First-principles data

A neutral Cd-on-Te antisite in PbCdTe2 (R-3m) (28-atom cell) was studied in WC, where its theoretical ε(lowest unoccupied) − ε(highest occupied) equals 0.000 eV.